crystal, space group, case, functional, remark, result, experiment
Mo2S3Se, P3m1, -, LAK, -, directionally averaged hole effective mass (harmonic mean) 0.733 mₑ, -
Cs2PbF6, "Fm-3m, No. 225", under 1 GPa, r²SCAN, doubtful, directionally averaged hole effective mass (harmonic mean) 5.217 mₑ, -
ordered Sn0.5Si0.5C, "P3m1, No. 156", -, PBE, -, directionally averaged hole effective mass (harmonic mean) 0.472 mₑ, -
K5CuSb2, "R-3m, No. 166", -, vdW-DF-cx, doubtful, directionally averaged hole effective mass (harmonic mean) 1.096 mₑ, -
YScN2, "P4/mmm, No. 123", -, rSCAN, -, directionally averaged hole effective mass (harmonic mean) 0.362 mₑ; VRH shear modulus G 145.5 GPa; VRH Young's modulus 347.3 GPa; stiffness matrix element C11 385.4 GPa; stiffness matrix element C12 80.48 GPa, -
Ge2Bi2STe4, Cm, -, WC, doubtful: the gap is so narrow that the bands may be inverted, directionally averaged hole effective mass (harmonic mean) 0.374 mₑ, -
chromatite (calcium chromate), -, "biaxial ε_∥ = -1.5%, (001) plane", mBJ, doubtful, directionally averaged hole effective mass (harmonic mean) 5.438 mₑ, -
ordered Ga0.5Al0.5P, "P3m1, No. 156", [0001] axis strained uniaxially by +0.8%, BLYP, -, directionally averaged hole effective mass (harmonic mean) 0.270 mₑ, -
ordered Sn0.5Si0.5O2, "Pc, No. 7", "biaxial ε_∥ = +3%, (001) plane", r²SCAN, doubtful, directionally averaged hole effective mass (harmonic mean) 5.267 mₑ, -
KInTe2, "I4/mcm, No. 140", -, GLLB-SC, -, directionally averaged hole effective mass (harmonic mean) 0.711 mₑ, -
Sn2ZnO3, "P4mm, No. 99", -, rev-vdW-DF2, -, directionally averaged hole effective mass (harmonic mean) 0.852 mₑ, -
LiOH, P4/nmm, -, r2SCAN+D4, -, directionally averaged hole effective mass (harmonic mean) 1.877 mₑ, -
MoW3S6Se2, Cm, +0.8% uniaxial strain along [001], rev-vdW-DF2, -, directionally averaged hole effective mass (harmonic mean) 0.682 mₑ, -
ordered Ga0.625Al0.375N, "P3m1, No. 156", [1-100] axis strained uniaxially by +0.5%, PBEsol, -, directionally averaged hole effective mass (harmonic mean) 0.680 mₑ; strain energy 0.239 meV/atom; uniaxial stress σ (positive in tension) 1.498 GPa, -
GaB2N3, "Fmm2, No. 42", -, LAK, -, directionally averaged hole effective mass (harmonic mean) 1.122 mₑ, -
KNbO3, P4mm, -1.5% uniaxial strain along [110], r2SCAN+D3(BJ)-ATM, doubtful, directionally averaged hole effective mass (harmonic mean) 1.484 mₑ, -
Ga2AlN3, "Immm, No. 71", [001] axis strained uniaxially by -1%, optB88-vdW, -, directionally averaged hole effective mass (harmonic mean) 0.575 mₑ, -
ordered Ba0.5Sr0.5TiO3, "Cm, No. 8", +1.5% [100]/[010] shear strain, optB86b-vdW, doubtful, directionally averaged hole effective mass (harmonic mean) 1.249 mₑ, -
ordered Sn0.25Ge0.5Si0.25O2, "P3, No. 143", -, PBEsol, -, directionally averaged hole effective mass (harmonic mean) 2.606 mₑ, -
CaGa2PbO6, "R-3, No. 148", under 3 GPa, PBEsol, doubtful, directionally averaged hole effective mass (harmonic mean) 2.304 mₑ, -
YTaO4, P-4m2, -, WC, -, directionally averaged hole effective mass (harmonic mean) 1.285 mₑ, -
Ba3HfZr2O9, "Cmmm, No. 65", -, PBEsol, doubtful, directionally averaged hole effective mass (harmonic mean) 1.213 mₑ, -
Y2ScAlO6, "R-3, No. 148", -, PBEsol, -, directionally averaged hole effective mass (harmonic mean) 0.969 mₑ, -
GaAlO3, "Cm, No. 8", "biaxial ε_∥ = -1.6%, (100) plane", PBEsol, -, directionally averaged hole effective mass (harmonic mean) 3.663 mₑ; strain energy 4.606 meV/atom; average in-plane stress (tensile positive) -4.534 GPa, -
ZrMoO5, "I4mm, No. 107", -, PBEsol, doubtful, directionally averaged hole effective mass (harmonic mean) 1.518 mₑ, -
Ba2ZrSnO6, "P4/mmm, No. 123", "biaxial ε_∥ = +1.2%, (110) plane", LAK, doubtful, directionally averaged hole effective mass (harmonic mean) 1.287 mₑ, -
corundum-type indium sesquioxide, "R-3c, No. 167", "biaxial ε_∥ = +1.5%, (0001) plane", PBEsol, -, directionally averaged hole effective mass (harmonic mean) 2.780 mₑ; strain energy 5.207 meV/atom; average in-plane stress (tensile positive) 4.506 GPa, -
La3Si2N3O4, "Immm, No. 71", -, vdW-DF-cx, -, directionally averaged hole effective mass (harmonic mean) 0.967 mₑ, -
CaCdHg6S8, "P-42m, No. 111", under 4 GPa, PBEsol, -, directionally averaged hole effective mass (harmonic mean) 0.183 mₑ, -
H2TiTeO6, R-3, -, r²SCAN, doubtful, directionally averaged hole effective mass (harmonic mean) 1.162 mₑ, -
27R-silicon carbide, "R3m, No. 160", [11-20] axis strained uniaxially by +1.6%, PBE, -, directionally averaged hole effective mass (harmonic mean) 0.588 mₑ, "unstrained SiC (6H, P63mc): hole mass = 1 m_e"
TaVO5, "P2/m, No. 10", under 5 GPa, BLYP, -, directionally averaged hole effective mass (harmonic mean) 1.859 mₑ, -